First-principles data

CdAg (Pm-3m) by optB88-vdW (remark: doubtful) => average Fermi velocity 14.65 10⁵ m/s
CuNb (Cmcm) by DFT-PBEsol (remark: doubtful) => average Fermi velocity 3.387 10⁵ m/s
body-centered cubic Ag by DFT-PBE => average Fermi velocity 13.70 10⁵ m/s, elastic tensor component C11 81.46 GPa, elastic tensor component C12 90.31 GPa, elastic tensor component C44 52.57 GPa
CsCl-type TiFe, +2.4% biaxial strain in the (001) plane by DFT (LDA) => average Fermi velocity 4.057 10⁵ m/s
CuTi (Pm-3m), on the lattice of CuZr by DFT-PBE => average Fermi velocity 2.907 10⁵ m/s, maximum local spin moment 0.700 μ_B
TiAl3 (Pm-3m), on the lattice of HfAl3 by DFT-r2SCAN (remark: doubtful) => average Fermi velocity 5.137 10⁵ m/s
NbP (P6_3/mmc), started as wurtzite by DFT-r2SCAN (remark: doubtful) => average Fermi velocity 4.539 10⁵ m/s
InSe (P63/mmc) by DFT-r2SCAN (remark: doubtful) => average Fermi velocity 6.365 10⁵ m/s